Calculations on Zr on Si's site at the 30° Shockley partial in Si (Fd-3m) (Burgers vector 1/6⟨112⟩, line along ⟨110⟩, glide plane (111), core structure: glide set, with its core atoms paired along the line, one defect per 15.4 Å of line) with DFT-r2SCAN yield a distance from Zr to its nearest atom (in the bulk, charge 0) of 2.54 Å, a Löwdin charge of Zr (in the bulk, charge 0) of 0.62 e and a relaxation volume (in the bulk, charge 0) of 6.6 Å³.